Calculated properties

With PBEsol ΔSCF on r2SCAN+rVV10 geometries, we obtain for a surface Hf atom (bonded to 6 O, and to Cl of the adsorbate; 0.6 Å below the adsorbate-free surface's top heavy atom) beside intact adsorbed MoO2Cl2 on clean m-HfO2(001) (surface coverage 0.95 nm⁻²) (remark: its lab check passed, but had no case like this; the surface is metastable, as it has a lower form; partly dissociated, with a bond stretched by over 18%; its calibration, in a metal, may not carry over; at best metastable, as a reacted form is lower; a bond of the surface opens; less sure for a transition metal in a compound) a binding energy Eb of the hafnium 4f7/2 level with respect to the vacuum level of the surface without adsorbates (calibrated to one measured line) of 21.82 eV.